First-principles data

IrO3 (iridium trioxide) in P6_322, (10-10) slab, terminated by half a layer of O, with IrO2 beneath by r2SCAN meta-GGA => isotropic surface stress f (tensile positive) -0.7 N/m
Al4NiNd(112) surface in Cmcm, Al-terminated, with Ni beneath by r2SCAN meta-GGA => surface energy σ 1.40 J/m²